Computed values

formula, space group, system, theory, remark, directional harmonic mean hole mass ⟨1/m_h*⟩⁻¹ [m₀], observed
ScCu2GaO4, P-3m1, -, PBEsol+U, doubtful, 3.266, -
YGe2NbO8, I-4, -, r2SCAN, doubtful, 1.570, -
4H-zinc monosulfide, -, +0.75% equibiaxial strain in (0001), r2SCAN, -, 0.438, "unstrained ZnS (phase not stated): hole mass 0.58 m_e (300 K, zincblende and wurtzite not distinguished)"
InGaAl2O6, R3, -, PBE, doubtful, 2.071, -
Rb2TaNbO6, "P4/mmm, #123", -, PBE, doubtful, 1.415, -
ScInYN3, "C2/m, #12", -, PBE, doubtful, 0.417, -
BaSc2TiO6, "Imm2, #44", -, PBE, -, 1.714, -
wolframite-type magnesium wolframate, -, "(100) in-plane biaxial strain of +1.6%, no out-of-plane cell relaxation", PBEsol, doubtful, 2.558, -